First-principles data

compound & space group & functional & result \\
\hline
AsFO$_{4}$V & C2/m & r2SCAN+U+rVV10 & formation energy per atom -1.97 eV per atom \\
NiO$_{3}$Te & P6$_{3}$ & r2SCAN+U & computed E$_{gap}$ 3.68 eV \\
AgP$_{3}$Ru$_{2}$ & Pnma & r2SCAN+rVV10 & cell volume per atom 14.7 Å³/atom \\
AsPdS & P2$_{1}$3 & r2SCAN & bulk modulus K 110 GPa \\